First-principles data

[DFT-LDA] triclinic CrSnS2 (space group P-1), N_S, 1 in 16: density of states N(E) averaged over approximately EF ± 0.4 eV = 0.429 states/eV per atom, electron spin polarization in an energy window around EF = 3.17 %, total spin moment ms of the cell = 0.300 μ_B, maximum site-projected spin moment = 2.252 μ_B
[HSE12s+SOC] LaRhSi (space group P213): density of states N(E) averaged over approximately EF ± 0.4 eV = 0.327 states/eV per atom
[TM] hexagonal Zr2Pt2GaAl (space group P-6m2), Ga_Zr (q = 0), 36-atom cell (remark: doubtful: the cells may differ in a second way, such as a distortion that only some of them made, so their differences needn't come from the stated change): density of states N(E) averaged over approximately EF ± 0.4 eV = 0.620 states/eV per atom
[WC] trigonal Pt2Si (space group P31m): density of states N(E) averaged over approximately EF ± 0.4 eV = 0.218 states/eV per atom
[r2SCAN+SOC] orthorhombic MgRuAs (space group Pnma), V_Ru (q = 0), 24-atom cell: density of states N(E) averaged over approximately EF ± 0.4 eV = 0.412 states/eV per atom
[HSE06 hybrid DFT] orthorhombic Pt6Cu5Al (space group Cmmm): density of states N(E) averaged over approximately EF ± 0.4 eV = 0.327 states/eV per atom
[DFT (PBEsol)] monoclinic Fe5Al (space group C2/m), Pt_Fe (next to 8 Fe), 1 in 20: density of states N(E) averaged over approximately EF ± 0.4 eV = 0.991 states/eV per atom, electron spin polarization in an energy window around EF = -23.29 %, total spin moment ms of the cell = 39.62 μ_B, maximum site-projected spin moment = 2.292 μ_B
[r2SCAN+D3(BJ)-ATM] TiRu3O8 (space group P2/m): density of states N(E) averaged over approximately EF ± 0.4 eV = 0.578 states/eV per atom
[AM05] hexagonal Nb4AuSiC2 (space group P-6m2), P_C, 1 in 8: density of states N(E) averaged over approximately EF ± 0.4 eV = 0.516 states/eV per atom
[GAM] tetragonal ZrPd14Au (space group P4/mmm), C_i (q = 0), 32-atom cell: density of states N(E) averaged over approximately EF ± 0.4 eV = 0.943 states/eV per atom
[r2SCAN meta-GGA] trigonal HfTi3Al2 (space group P-3m1), Zr_Ti (14-fold site), 11.1% Zr: density of states N(E) averaged over approximately EF ± 0.4 eV = 0.904 states/eV per atom
[BEEF-vdW] Sc4CSeS2 (space group I4/mmm): density of states N(E) averaged over approximately EF ± 0.4 eV = 0.398 states/eV per atom
[MS1] NbGe2 (space group P3212): density of states N(E) averaged over approximately EF ± 0.4 eV = 0.348 states/eV per atom
[r2SCAN meta-GGA] cubic ScZrRuCo (space group F-43m), Ni_Co, 1 in 8: density of states N(E) averaged over approximately EF ± 0.4 eV = 0.399 states/eV per atom, electron spin polarization in an energy window around EF = 18.41 %, total spin moment ms of the cell = 4.139 μ_B, maximum site-projected spin moment = 1.300 μ_B
[HSE06+D3(BJ)] orthorhombic TaMoSe4 (space group Pmma), S_Se (next to 2 Mo and 1 Ta), 1 in 16 (remark: doubtful: the cells may differ in a second way, such as a distortion that only some of them made, so their differences needn't come from the stated change): density of states N(E) averaged over approximately EF ± 0.4 eV = 0.294 states/eV per atom
[r2SCAN meta-GGA] cubic NiAlGe (space group F-43m): density of states N(E) averaged over approximately EF ± 0.4 eV = 0.325 states/eV per atom